When beta-Si3N4 (P63/m) (+2.4% biaxial strain in the (0001) plane, other dimensions held) is calculated with non-SCC DFTB (tight binding), the softest optical mode frequency at q = 0 (negative if unstable) is 151.8 1/cm.
In experiments on K2TiO3 (Cmcm), the formation enthalpy is -1610 kJ/mol. When K₂TiO₃ (Immm) is calculated with DFT (PBE) (remark: doubtful: it includes the strain energy of another functional's geometry), the formation energy from the elements is -2.02 eV/atom.
When Li₂TiMoO₆ (P4/mmm) is calculated with DFT (PBE) (remark: without LO-TO splitting), the highest optical phonon frequency at Γ is 823 1/cm.
In experiments on unstrained CoFe2O4 (inverse spinel, Fd-3m), the density is 5.29 g/cm³ (298 K, X-ray density). We ran DFT (PBEsol) on CoFe2O4 (Fd-3m) (+0.5% biaxial strain in the (001) plane) and found that its density is 6.033 g/cc, its mean nearest-neighbor separation is 1.897 Å, its minimum distance from Co to its nearest neighbors is 1.888 Å, its maximum distance from Co to its first-shell neighbors is 1.888 Å and its strain perpendicular to the (001) plane is -0.720 %.
Measurements on unstrained SiC (3C, F-43m) find a band gap of 2.39 eV (298 K). We ran PBE0 on 3C-SiC (+1.5% biaxial strain in the (001) plane) and found that its theoretical electronic band gap is 2.72 eV.
We ran r2SCAN meta-GGA on GaAlAsSb (P3m1) and found that its softest optical mode frequency at q = 0 (negative if unstable) is 58.29 1/cm.
We ran PBE+D3(BJ) on Hf₂Sn₂Se₃S₅ (Cm) (+3% shear strain between [010] and [100]) and found that its strain energy is 2.147 meV per atom and its σ_shear is 0.985 GPa.
We ran DFT (PBEsol) on GeSiN₂O (P2₁) (-2% uniaxial strain along [010]) and found that its cell volume per atom is 12.8 Å^3/atom.
When Sn2Ge2S7Se (P3m1) is calculated with rev-vdW-DF2, the theoretical electronic band gap is 0.00 eV.
When a two-dimensional structure of Bi₄S₃Te₃ is calculated with PET-OMat-S+D3(BJ) (machine-learned potential) (remark: without LO-TO splitting), the highest optical phonon frequency at Γ is 237 1/cm.
When rock-salt LaSe is calculated with DFT (PBEsol) (remark: without LO-TO splitting), the highest optical phonon frequency at Γ is 188 1/cm.
When La₆CdInC₂ (P4/mmm) (+2.4% biaxial strain in the (110) plane, other dimensions held) is calculated with DFT (PBEsol), the density of states within about 0.2 eV of the Fermi energy is 1.030 states/eV per atom, the strain energy is 12.75 meV per atom and the average in-plane normal stress (+ tensile, − compressive) is 2.994 GPa.